Crystal, Space group, System, Theory, Result
Fe₂CoNi, "P4/mmm, tetragonal", on the lattice of Fe2NiPt, r2SCAN+SOC, calculated energy gap 0.00 eV
Ta5NbMo6, Immm, -3% biaxial strain in the (100) plane, DFT-r2SCAN, atomic volume 16.2 Å^3/atom